## reconstructed bare monoclinic HfO2(001) with O then replaced by 2 F at 0.9 per nm², recoil ejection of HfF from the surface, Hf at z_top − 1.42 Å (z_top = highest atom), HfF kicked as one unit along the outward normal with its shared ligands, bonded to the surface via 6 Hf-O and 1 F-Hf, A = 1.06 nm², T = 0 K, 23.85 eV recoil, single trajectory
r2SCAN molecular dynamics results
off-normal angle of the HfFO2 trajectory as it gets clear of the surface: 56 degrees
surface-parallel component of the HfFO2 translational energy at escape: 1.56 eV
rovibrational kinetic energy of HfFO2 as it clears the surface: 0.62 eV
E_kin of the slab at the instant the ejected HfFO2 clears the surface: 3.38 eV
maximum substrate atom displacement at the moment of HfFO2 escape: 1.19 Å

## fluorinated monoclinic ZrO2(-111), with 18.0 F per nm², recoil ejection of ZrF from the surface, kick along the outward normal to the group ZrF as a whole with ligands that it shared with its neighbours, which has 3 Zr-O, 3 Zr-F and 1 F-Zr bonds to the surface and whose Zr lies 2.30 Å below the highest atom, 1.33 nm² cell at 0 K, one trajectory after a recoil of 17.5 eV
r2SCAN molecular dynamics results
remark: may be off, as the trajectory didn't conserve energy well
off-normal angle of the ZrF2O trajectory as it gets clear of the surface: 51 degrees
surface-parallel component of the ZrF2O translational energy at escape: 1.15 eV
rovibrational kinetic energy of ZrF2O as it clears the surface: 0.98 eV
E_kin of the slab at the instant the ejected ZrF2O clears the surface: 3.98 eV
maximum substrate atom displacement at the moment of ZrF2O escape: 2.96 Å

## initially bare Al(111), then modified (added F: 10.9 per nm²), recoil ejection of AlF from the surface, kick along the outward normal to the group AlF as a whole, which has 4 Al-F bonds to the surface and whose Al lies 1.55 Å below the highest atom, 0.83 nm² cell at 0 K, one trajectory after a recoil of 8.323 eV
r2SCAN molecular dynamics results
off-normal angle of the AlF2 trajectory as it gets clear of the surface: 40 degrees
surface-parallel component of the AlF2 translational energy at escape: 0.23 eV
rovibrational kinetic energy of AlF2 as it clears the surface: 0.39 eV
E_kin of the slab at the instant the ejected AlF2 clears the surface: 0.66 eV
maximum substrate atom displacement at the moment of AlF2 escape: 1.30 Å

## non-crystalline SiO2 with OH, rearranged, then with added HCl at an areal density of 4.1 nm⁻², recoil ejection of SiCl2 from the surface, T = 0 K, supercell area 1.45 nm², one trajectory following a 24.4 eV outward normal recoil of the whole SiCl2 species, with its Si atom 2.29 Å deeper than the topmost atom and 2 Si–O bonds to the surface
r2SCAN molecular dynamics results
remark: a learned potential made the glass
off-normal angle of the SiO trajectory as it gets clear of the surface: 10 degrees
surface-parallel component of the SiO translational energy at escape: 0.01 eV
rovibrational kinetic energy of SiO as it clears the surface: 0.34 eV
E_kin of the slab at the instant the ejected SiO clears the surface: 2.51 eV
maximum substrate atom displacement at the moment of SiO escape: 0.76 Å